## orthorhombic Cs2MgTe2 in Ibam
r²SCAN+rVV10 results
NN Mg–Te separation: 2.82 Å
NN Cs–Te separation: 3.85 Å

## orthorhombic Zr4CuO2 in Cmcm
DFT (r2SCAN) results
NN Zr–O separation: 2.21 Å
NN Zr–Cu separation: 2.65 Å